First-principles data

When SrCaTiSnO6 [I-4] (-0.5% biaxial strain in the (100) plane) is calculated with rigid-ion Morse (force field), the V/N is 12.2 Å³/atom.